First-principles data

DFT (r2SCAN) run on RuCo₂Ni₂Al₅(11-20) (Cm), t_film = 6.1 Å finished: ⟨dNN⟩ = 2.456 Å, slab thickness between the outermost nuclei = 4.186 Å, shortest interatomic contact = 2.405 Å
HSE06+D3(BJ) run on Mo₄S₇Te (P3m1), neutral Mo-site vacancy (VMo) (site 4 of 4), 36-atom host supercell (remark: doubtful: the moment doesn't fit the electron count, so bands are partly filled on this k-mesh) finished: computed HOMO-LUMO gap = 0.000 eV, total magnetic moment per cell = 1 Bohr magnetons, maximum spin magnetic moment on a single atom = 0.219 Bohr magnetons
DFT (PBEsol) run on Mg₂HgZnSeS₃ (Cm) finished: volumetric mass density = 4.399 g/cm3, ⟨dNN⟩ = 2.398 Å, cell parameter a = 8.120 Å, cell parameter along the b axis = 8.099 Å, lattice parameter c = 6.916 Å, lattice angle β of the conventional cell = 125.6 °
DFT (LDA) run on In₃BiTe₄ (I4/mmm), neutral Te-site vacancy (VTe) (next to 2 Bi and 4 In), 32-atom host supercell finished: density of states N(E) averaged over approximately EF ± 0.4 eV = 0.426 states/eV per atom
DFT (PBEsol) run on K3Na3As2PH3 (R3) finished: compression modulus = 18 GPa
PBEsol+DMFT run on K₂AgCuF₆ (I4/mmm) finished: largest lasting magnetic moment of any d shell in the paramagnetic regime = 0.673 Bohr magnetons, largest instantaneous d-shell magnetic moment = 0.990 Bohr magnetons
r²SCAN+SOC run on Y4CuSeS2 (P2/m), Ta substituting for Y (next to 2 Cu, 3 S and 1 Se), 1 in 16 (remark: doubtful: it includes the strain energy of another functional's geometry) finished: ΔE_sub = 3.07 eV
DFT (PBEsol) run on Cs₂LiCrBr₆(11-20) (P-3m1), t_film = 11.2 Å finished: E_surf = 0.16 J m-2
PBEsol+SOC run on LaPd4Hg (F-43m) (remark: doubtful: it includes the strain energy of another functional's geometry) finished: ΔHf = -0.64 eV atom⁻¹
TM run on CaMg₃(0001) (P6₃/mmc), t_film = 10.6 Å finished: electron work function = 3.57 eV
hybrid DFT (HSE06) run on Ca₆Mg₂N (Fm-3m), neutral Ca-site vacancy (VCa), 36-site supercell, all Δμ = 0 relative to the elemental phases (remark: doubtful: it includes the strain energy of another functional's geometry) finished: E_form = 1.28 eV
AM05 run on HfTaC₂ (P3m1), Nb-on-Hf substitution (NbHf) (site 1 of 3), sublattice concentration 1/9 finished: density of states N(E) averaged over approximately EF ± 0.4 eV = 0.264 states/eV per atom
PET-OMat-S (machine-learned potential) run on MgRh₂NiN (P4/mmm), neutral N-site vacancy (VN), 30-site supercell, all Δμ = 0 relative to the elemental phases finished: E_form = -0.07 eV
HISS run on SrHN(001) (Cmcm), t_film = 8.1 Å (remark: doubtful: it includes the strain energy of another functional's geometry) finished: E_surf = 0.36 J m-2
DFT (r2SCAN) run on Ti₆PtTe₂(10-10) (P-62m), t_film = 6.2 Å finished: ⟨dNN⟩ = 2.640 Å, slab thickness between the outermost nuclei = 4.501 Å, shortest interatomic contact = 2.466 Å
HISS run on LaCuO₃(100) (P2₁/c), t_film = 12.8 Å finished: EA = 2.49 eV
DFT (r2SCAN) run on Hf₃Ni₄As₄ (P1), Si-on-As substitution (SiAs) (site 1 of 4), sublattice concentration 1/12 finished: density of states N(E) averaged over approximately EF ± 0.4 eV = 0.337 states/eV per atom
N12-SX run on SrLa₂RuO₆ (R-3), F-on-O substitution (FO), sublattice concentration 1/24 finished: total magnetic moment per cell = 7 Bohr magnetons, maximum spin magnetic moment on a single atom = 1.587 Bohr magnetons
hybrid DFT (HSE06) run on MgLaAgSi₂ (I-4m2), neutral Ag on the La site (AgLa), 25-site supercell, all Δμ = 0 relative to the elemental phases (remark: doubtful: it includes the strain energy of another functional's geometry) finished: E_form = 3.68 eV
HSEsol run on Ca₂Zn₃Ga₄Sn (P-4m2), neutral C at an interstitial site (Cᵢ), 30-atom host supercell finished: density of states N(E) averaged over approximately EF ± 0.4 eV = 0.231 states/eV per atom
DFT (PBEsol) run on Zr₄Ga₂Se₃S₅ (Cm) finished: atomic volume = 23.2 Å³/atom
r²SCAN+SOC run on NbW₂Mo₅ (I4/mmm), neutral Mo on the W site (MoW), 32-site supercell, all Δμ = 0 relative to the elemental phases (remark: doubtful: it includes the strain energy of another functional's geometry) finished: E_form = 0.02 eV
r²SCAN+rVV10 run on cotunnite-type MnF2 (Pnma), (001) surface, 13.7 Å film (remark: not the ground state; doubtful: the cells may differ in a second way, such as a distortion that only some of them made, so their differences needn't come from the stated change) finished: E_surf = 0.79 J m-2
PET-OMat-S (machine-learned potential) run on HfTiGe (P4/nmm), neutral Ti on the Ge site (TiGe), 24-site supercell, all Δμ = 0 relative to the elemental phases finished: E_form = 3.21 eV
DFT (r2SCAN) run on RuFeSi (Cmcm) finished: density of states N(E) averaged over approximately EF ± 0.4 eV = 0.641 states/eV per atom, spin polarisation of the electronic states near the Fermi level = -45.99 %, maximum spin magnetic moment on a single atom = 2.534 Bohr magnetons
PBEsol+D3(BJ) run on Zn₄STe₃ (P1), neutral S-site vacancy (VS), 32-site supercell, all Δμ = 0 relative to the elemental phases (remark: doubtful: it includes the strain energy of another functional's geometry) finished: E_form = 4.09 eV
SOGGA run on Mo2V2S3Te5 (P3m1) finished: density of states N(E) averaged over approximately EF ± 0.4 eV = 0.380 states/eV per atom, spin polarisation of the electronic states near the Fermi level = -19.56 %, maximum spin magnetic moment on a single atom = 0.863 Bohr magnetons
DFT (LDA) run on TiV₂Mo(110) (Fm-3m), t_film = 4.3 Å (remark: doubtful: it includes the strain energy of another functional's geometry) finished: E_surf = 2.66 J m-2
DFT (PBEsol) run on Zr₃Ti₃Sn₂Si (P-62m) finished: compression modulus = 125 GPa
r²SCAN+D3(BJ) run on ZrS₂ (Cmc2₁) finished: cell parameter a = 3.675 Å, cell parameter along the b axis = 6.362 Å, lattice parameter c = 11.81 Å, volumetric mass density = 3.737 g/cm3, ⟨dNN⟩ = 2.563 Å, mean separation ⟨d⟩ between sulfur and its 3 closest neighbors = 2.563 Å; vs experiment: ZrS2 (P-3m1): density 3.78 g/cm³
HISS run on Ca₂Pb₃As₃O₁₂Br (P6₃/m) finished: computed bandgap energy = 5.05 eV
hybrid DFT (HSE06) run on La₂C₂O, (010) slab, about 9 Å thick, orientation given in the ordered crystal's axes, with nitrogen in place of the outermost carbon finished: electron work function = 1.66 eV